Computed values

crystal; space group; case; theory; only thermodynamically stable charge state [e]
ordered AlSb₀.₁₂₅As₀.₈₇₅; F4̄3m; gadolinium atom occupying an aluminum lattice site, an ordered alloy, on the 16e site with 4 As neighbours at a mean 2.48 Å; DFT-HSE06; 0.00